Simulation summary

Crystal  Space group  Case  Method  Remark  Result
hydroxylated α-Al2O3(0001), with 15.3 bridging OH per nm²  -  surface O atom (bonded to H and 2 Al, and to Zr of the adsorbate; donating an H bond to O; 0.1 Å above the adsorbate-free surface's top heavy atom; one of 2 alike) beside the adsorbed product of the step O-H* + Zr(NMe2)4 → O-Zr(NMe2)3* + HNMe2, coverage 0.73 per nm²  r2SCAN on r2SCAN+rVV10 geometries  the product may have lower forms  Q_Bader of O (ground state) -1.48 e; Bader atomic charge q(O) in the core-hole final state, hole charge counted -0.91 e
polar tetragonal (P4mm) PbTiO₃(001) slab between the (001) faces of two short-circuited silver electrodes  -  17 cation planes thick, ending in TiO2, fcc Ag strained to fit the film, abrupt single-domain model  RPBE on r2SCAN+rVV10 geometries  not checked against measurements; the electrode is strained by up to 5.0%; carriers spilled into the film in r2SCAN+rVV10, so barriers and fields reflect a pinned band edge, not the interface  out-of-plane electric field E_z inside the film (negative if antiparallel to P) -3.4 MV/cm
gaseous Zr(NMe2)⁺  -  triplet, rearranged, cation of: (dimethylamido)zirconium  ωB97M-V//ωB97X-D3(BJ)  the singlet is spin-contaminated, so the true gap is probably about twice this  triplet-to-singlet electronic energy change 0.16 eV
β-Si₃N₄  P6₃/m  Pt incorporated on the Si sublattice (Pt_Si), total magnetization (μB): 1 for q = -3, 0 for q = -4  hybrid DFT (HSE06)  an unsure charge correction; such values missed their lab check  emission bandwidth at 0 K for hole capture by a center of charge -4 0.48 eV